First-principles data

Task: estimate the DFT (PBEsol) result for Fe2Pd5Pt [I4/mmm].
Answer: mixing enthalpy with respect to Pm-3m FePd3 and Pm-3m FePt3 -7.498 meV per atom and max. Γ phonon freq. (computed cell) 260.9 cm⁻¹